1. Y6GeTe3Se2 [C2/m], (010) surface, film thickness 18.6 Å: HSE12s density of states within about 0.2 eV of the Fermi energy 0.450 states/eV per atom